[rev-vdW-DF2] Cs4AgAuPAs (Cm): Cs4Ag2PAs–Cs4Au2PAs mixing energy (Amm2 endmembers as reference) = -1.097 meV/atom